First-principles data

At the r2SCAN+rVV10 level, SnSSe (S/Sn/Se, bottom to top) atop monolayer SnS2, AbC AcB stacking (atomic planes listed from the bottom, A/B/C for anions, layers strained to share one in-plane unit cell) (remark: not checked against measurements) shows an interlayer distance between facing atomic planes of 3.045 Å, an electrostatic potential difference (vacuum above minus vacuum below) of 313.4 mV, an interlayer shear phonon frequency with the layers treated as rigid of 17.9 cm⁻¹, an interlayer breathing mode frequency in the rigid-layer approximation of 30.2 cm⁻¹ and an electron transfer from the bottom layer to the top layer of -0.34 ×10¹² cm⁻².
At the rev-vdW-DF2 level, a bilayer of HfSSe (S-Hf-Se from the bottom) in AbC AcB stacking (sites lettered from the bottom, anions in capitals) (remark: not checked against measurements; sensitive to the choice of valence shells) shows an interlayer distance between facing atomic planes of 3.082 Å.
According to r2SCAN+rVV10, a parallel bilayer of MoSi2N4 in AbBcBbA BcCaCcB stacking (under a vertical pressure of 2 GPa, sites lettered from the bottom, anions in capitals) (remark: not checked against measurements) has an interlayer distance between facing atomic planes of 2.842 Å, an electrostatic potential difference (vacuum above minus vacuum below) of 186.6 mV, an interlayer shear phonon frequency with the layers treated as rigid of 22.7 cm⁻¹, an interlayer breathing mode frequency in the rigid-layer approximation of 43.9 cm⁻¹, an average electrostatic potential at the top-layer atoms relative to the bottom-layer atoms of 182.2 mV and an electron transfer from the bottom layer to the top layer of -4.03 ×10¹² cm⁻².
According to rev-vdW-DF2, a parallel bilayer of CdI2-type CaBr2 in AbC AbC stacking (sites lettered from the bottom, anions in capitals) (remark: not checked against measurements; sensitive to the choice of valence shells) has an interlayer distance between facing atomic planes of 3.147 Å.
According to rev-vdW-DF2, a stack of two α-In2Se3-type Ga2Te3 quintuple layers in the AbBcA BaCcB configuration with their tetrahedrally coordinated sides at the outer surfaces (anion positions in capital letters, lowest atomic plane first) (remark: not checked against measurements; rough, as the gap is nearly or fully closed; a layer's own planes slip at some shifts, so it may keep its form only by symmetry; sensitive to the choice of valence shells) has an interlayer distance between facing atomic planes of 3.065 Å.
At the r2SCAN+rVV10 level, a T-phase MgBr2 homobilayer with parallel AA stacking (anion positions in capital letters, lowest atomic plane first) shows an interlayer distance between facing atomic planes of 3.295 Å, an interlayer shear phonon frequency with the layers treated as rigid of 14.7 cm⁻¹ and an interlayer breathing mode frequency in the rigid-layer approximation of 30.6 cm⁻¹.
According to LDA, a bilayer of BiTeCl (Cl-Bi-Te from the bottom) on BiTeCl (Te-Bi-Cl from the bottom) in AbC AbC stacking (anion positions in capital letters, lowest atomic plane first) (remark: not checked against measurements) has an interlayer distance between facing atomic planes of 2.551 Å, an interlayer shear phonon frequency with the layers treated as rigid of 14.7 cm⁻¹ and an interlayer breathing mode frequency in the rigid-layer approximation of 23.4 cm⁻¹.
At the optB86b-vdW level, monolayer MgBr2 on monolayer ZrSe2 in antiparallel AbC AcB stacking (atomic planes listed from the bottom, A/B/C for anions, layers strained to share one in-plane unit cell) (remark: not checked against measurements; sensitive to the choice of valence shells) shows an interlayer distance between facing atomic planes of 3.175 Å.